DFT results

Calculations on BeGeN2 in P-4m2, tetragonal (carriers: holes) with a thermal average over PBEsol's bands (fitted to HSE06's, with spin-orbit coupling) yield a holes' conductivity mass on HSE06's bands of 0.854 mₑ.
Calculations on ZnBe3Se4 in P-43m, cubic (carriers: holes) with a thermal average over PBEsol's bands (fitted to HSE06's, with spin-orbit coupling) yield a holes' conductivity mass on HSE06's bands of 0.654 mₑ.